| Compound | Space group | Theory | Remark | Highest optical phonon frequency at Γ [1/cm] |
|---|---|---|---|---|
| PbAu | No. 11 | PBEsol | without LO-TO splitting | 109 |